At the PBE level, stannite copper manganese tin sulfide (remark: doubtful: it includes the strain energy of another functional's geometry) shows a formation energy of -0.40 eV/atom. When unstrained ZnO (wurtzite, P63mc) is measured, the band gap is 3.35 eV (300 K, direct). According to PBE+D3(BJ), zinc(II) oxide (-0.75% biaxial strain in the (0001) plane) has a computed band gap of 0.74 eV. According to MACE-MPA-0+D3(BJ) (machine-learned potential), Ga3As2Sb (Imm2, no. 44) (-1% biaxial strain in the (100) plane) (remark: without LO-TO splitting) has a highest zone-center phonon of 262 cm-1. According to rev-vdW-DF2, a sheet of Sn2SeTe has an ionization potential of 4.23 eV. According to MACE-MPA-0 (machine-learned potential), CdCuSn2O6 (R3, no. 146) has an elastic constant C11 of 218.4 GPa, an elastic constant C12 of 139.9 GPa, an elastic constant C13 of 80.30 GPa, an elastic constant C33 of 153.4 GPa and an elastic constant C44 of -12.84 GPa. According to GFN1-xTB (tight binding), HfSi4C3Ge2 (I-4m2, no. 119) (remark: doubtful: it relaxed to a cell whose proportions differ from the given one's by over 8%) has a density of states within about 0.2 eV of the Fermi level of 0.122 states/eV per atom, a shear modulus (Hill average) of 45.58 GPa, a Young's modulus (Hill average) of 122.4 GPa, an elastic constant C11 of 216.2 GPa, an elastic constant C12 of 101.1 GPa and an elastic constant C13 of 101.8 GPa. According to EAM (force field), Fe2Co2PtNi (Amm2) has a shear modulus (Hill average) of 66.98 GPa, a Young's modulus (Hill average) of 180.7 GPa, a Poisson's ratio (Hill average) of 0.349, a longitudinal speed of sound in a polycrystal of 4.982 km/s, a transverse speed of sound in a polycrystal of 2.401 km/s and an elastic Debye temperature of 355.8 K. At the PBEsol level, δ-MoN (P63mc) (-0.8% biaxial strain in the (0001) plane) shows a density of states within about 0.4 eV of the Fermi level of 0.409 states/eV per atom, an energy relative to the unstrained cell of 2.857 meV/atom and a mean in-plane stress, positive in tension of -5.344 GPa.